First-principles data

Mo3Al in Pm-3n, No. 223, silicon-on-aluminum substitution / DFT-r2SCAN (remark: not checked against measurements) / formation energy relative to that of Si's most stable site (extreme Mo-rich limit, where a native defect costs no energy): 0.00 eV / formation energy relative to that of Si's most stable site (extreme Al-rich limit, where a native defect costs no energy): 0.00 eV / formation energy relative to that of Si's most stable site (chemical potentials midway between their two extremes): 0.00 eV
low-density non-crystalline InGaZnO4 (mass density 5.24 g/cm³), O atom (bonded to 1 In, 1 Ga and 2 Zn; 2.99 Å from the defect) at an O vacancy (charge +2; the missing O was bonded to 1 In, 1 Ga and 2 Zn; nearest metals In at 2.3 Å, Zn at 2.4 Å, Zn at 2.5 Å, Ga at 2.8 Å and Zn at 3.4 Å) / DFT-r2SCAN (remark: such values missed their lab check; a learned potential made the glass) / quadrupole coupling C_Q of ¹⁷O: 4.08 MHz / field-gradient asymmetry η: 0.19
Ta2O5 in the amorphous state, one H2 molecule / transition-state theory on r2SCAN+rVV10 (remark: not checked against measurements; a learned potential made the glass; uncertain by an order of magnitude or more; a real film may be far more permeable; in some cells a lower path may be missing, or the top is approximate, as no saddle converged) / log10 of the permeability in mol/(m s Pa) (dilute gas, 25 °C, median over 5 cells): -33.8 / log10 of the permeability in mol/(m s Pa) (dilute gas, 200 °C, median over 5 cells): -26.4 / log10 of the permeability in mol/(m s Pa) (dilute gas, 400 °C, median over 5 cells): -22.6
product complex of the gas-phase protolysis Al(N(CH3)2)3 + HCOOH → Al(N(CH3)2)2(HCOO) + HN(CH3)2, spin multiplicity 1 / ωB97X-D3(BJ) / H-N distance (bond that the reaction forms): 1.02 Å / H-N Mayer bond order (bond that the reaction forms): 0.91